* the reaction CH2C(O)CHC(CH2)O* + O* → CH2C(O)CHC(CH)O* + OH* on Rh(211): RPBE//rev-vdW-DF2 activation barrier with respect to the separately adsorbed reactants 1.52 eV